First-principles data

Ga3Al2AsSb4 in Cm, -3% biaxial strain in the (001) plane
functional: DFT (PBEsol)
lattice constant a: 13.74 Å
lattice constant b: 4.155 Å
lattice constant c: 10.51 Å
density: 5.152 g/cm³
mean distance to the nearest neighbour: 2.543 Å
shortest distance from As to its first shell of neighbours: 2.430 Å

InAl2Sb2As in Imm2
functional: DFT (PBE)
mean electron mass: 0.07 m_e

ScGaAl6N8 in C2/m
functional: DFT (PBE)
remark: doubtful: it includes the strain energy of another functional's geometry
energy of formation: -1.27 eV/atom

CdSc2SnO6 in P-3m1
functional: r²SCAN+rVV10
remark: doubtful: it includes the strain energy of another functional's geometry
energy of formation: -2.62 eV/atom

WVO4 in Cmmm, spins alternating (001) planes
functional: r2SCAN meta-GGA
calculated band gap: 0.00 eV

Pb3S2Se in Immm, +1.5% uniaxial strain along [100]
functional: optB88-vdW
volume: 28.8 Å³/atom

CdSe, 2D form
functional: DFT (PBE)
remark: doubtful
mean distance to the nearest neighbour: 2.571 Å

B2 RuAl
functional: r2SCAN meta-GGA
density of states within about 0.2 eV of the Fermi level: 0.757 states/eV per atom
melting point: 2615 K
measured: melting point = 2050 °C

Cu2GaScO4 in P-3m1
functional: DFT (PBEsol)
bulk modulus: 154 GPa

CrHI in P63/mmc
functional: BLYP
net moment: 1.33 μB/atom

Cd2SeS in Pmn21, +1% biaxial strain in the (001) plane
functional: DFT (PBE)
remark: without LO-TO splitting
top optical phonon: 260 cm-1

GeSi3O8 in P3, at 6 GPa
functional: r2SCAN meta-GGA
calculated smallest direct gap: 5.723 eV

TiSiO4 in I-4
functional: DFT (PBEsol)
bulk modulus: 100 GPa

HfTiSi2O8 in Pm, -3% biaxial strain in the (001) plane, other dimensions held
functional: PET-MAD-S 1.6 (machine-learned potential)
energy relative to the unstrained cell: 32.72 meV/atom
mean in-plane stress, positive in tension: -19.06 GPa

TaSi3C4 in P3m1, +0.8% uniaxial strain along [11-20]
functional: DFT (PBE)
density of states within about 0.4 eV of the Fermi level: 0.150 states/eV per atom

Co2PF in R-3m, at 2 GPa
functional: DFT (PBEsol)
lattice constant a: 2.660 Å
lattice constant c: 19.47 Å
density: 7.005 g/cm³
mean distance to the nearest neighbour: 2.207 Å
shortest distance from P to its first shell of neighbours: 2.179 Å
longest distance from P to its first shell of neighbours: 2.179 Å